Simulation summary

1. Cs3CdCl5 (I4/mcm), Li substituting for Cd, 1 in 4: PBEsol computed widest gap near the Fermi level 4.005 eV, computed gap between filled and empty levels 0.000 eV